formula; system; theory; remark; result
clean TiN(100) surface; "surface Ti atom (bonded to 5 N, and to O of the adsorbate; 0.1 Å below the adsorbate-free surface's top heavy atom; one of 2 alike) beside intact adsorbed tBuCOOH, at a coverage of 0.86/nm²"; PBEsol ΔSCF on r²SCAN+rVV10 geometries; "its lab check passed, but had no case like this; at best metastable, as a reacted form is lower"; core-level Ti 2p3/2 binding-energy shift (relative to the substrate's own line) 0.06 eV
chlorinated rutile TiO2(110), with 2.6 terminal Cl and 2.6 bridging Cl per nm²; "surface Ti atom (bonded to 6 O; 2.3 Å below the surface's top heavy atom)"; PBEsol ΔSCF on r²SCAN+rVV10 geometries; "its lab check passed, but had no case like this; the substrate's Ti line converged slowly; less sure for a transition metal in a compound"; core-level Ti 2p3/2 binding-energy shift (relative to the substrate's own line) -0.38 eV
bare C54-TiSi2(001); "surface Ti atom (bonded to 7 Si, and to Cl and Al of the adsorbate; 0.1 Å above the adsorbate-free surface's top heavy atom) beside reacted AlCl3 (inserted into a surface bond), coverage 0.64 per nm²"; r²SCAN ΔSCF on r²SCAN+rVV10 geometries; "its lab check passed, but had no case like this; the thin slab distorts; the surface is metastable, as it has a lower form; other products may be lower"; "core-level Ti 2p3/2 binding-energy shift (relative to the substrate's own line) 0.63 eV; initial-state part of the Ti 2p3/2 shift (relative to the substrate's own line) 0.95 eV; final-state (screening) part of the Ti 2p3/2 shift (relative to the substrate's own line) -0.32 eV"